Simulation summary

According to r²SCAN+rVV10, a Ni(111) coating on YF3(111) (β-YF3 structure) has an interfacial distance of 1.93 angstrom.